DFT results

CaPtBi intermetallic (space group #216) | r2SCAN with spin-orbit coupling | average band spin splitting at the Fermi energy calculated with r2SCAN: 116 meV